Simulation summary

1. ordered FeIn₀.₁₂₅Ga₀.₁₂₅Al₀.₇₅ (Fmmm), NM calculation: DFT (PBEsol) unit cell dimension a 5.776 Å, b 8.164 Å, c 16.30 Å, density 6.853 g cm⁻³, avg. NN distance rNN 2.469 Å
2. CuInSe₂ (R3̄m), ε_biax = -1.5% in the (0001) plane: r2SCAN meta-GGA unit cell dimension a 3.812 Å, c 18.98 Å, density 7.015 g cm⁻³, avg. NN distance rNN 2.674 Å, minimum first-shell distance around In 2.788 Å, distance from In to its farthest first-shell neighbor 2.788 Å; vs experiment: unstrained CuInSe2 (chalcopyrite, I-42d): density 5.77 g/cm³
3. CaCoNi3O8 (R-3m): DFT (PBEsol) unit cell dimension a 5.600 Å, c 16.23 Å, density 4.554 g cm⁻³, avg. NN distance rNN 1.913 Å
4. Ba₅SnS₆ (C2/m), ε_biax = +3% in the (100) plane: HSE06 hybrid DFT unit cell dimension a 7.563 Å, b 13.81 Å, c 7.965 Å, density 4.254 g cm⁻³, avg. NN distance rNN 3.137 Å, minimum first-shell distance around Ba 3.173 Å
5. tetragonal tungsten bronze K₀.₆Li₀.₄NbO₃ (P4/mbm), ε_biax = +1.5% in the (110) plane: HSE06 hybrid DFT unit cell dimension a 12.66 Å, c 4.022 Å, density 4.304 g cm⁻³, avg. NN distance rNN 2.089 Å, minimum first-shell distance around Li 2.087 Å, distance from Li to its farthest first-shell neighbor 2.265 Å; vs experiment: unstrained K0.6Li0.4NbO3 (tungsten bronze, P4bm): density 4.3 g/cm³ (single crystal)
6. Ti₂Cr₂CN₃ (Cmm2): r2SCAN meta-GGA unit cell dimension a 4.219 Å, b 4.222 Å, c 8.378 Å, density 5.648 g cm⁻³, avg. NN distance rNN 2.050 Å, minimum first-shell distance around Cr 2.008 Å
7. Sc₃Zr₃MnSb₂ (P6̄2m), at 3 gigapascals: DFT (PBEsol) unit cell dimension a 7.655 Å, c 3.621 Å, density 6.390 g cm⁻³, avg. NN distance rNN 2.794 Å, minimum first-shell distance around Mn 2.575 Å, distance from Mn to its farthest first-shell neighbor 2.575 Å
8. NbW2Al6 (C222), at 6 GPa: r2SCAN meta-GGA unit cell dimension a 4.820 Å, b 8.347 Å, c 6.753 Å, density 7.608 g cm⁻³, avg. NN distance rNN 2.616 Å, Nb-site bond length averaged over the 10 nearest neighbours 2.745 Å